With r2SCAN, we obtain for Pd₃Se₄ [#227] an electronic density of states at the Fermi level N(EF) of 0.46 per eV per atom.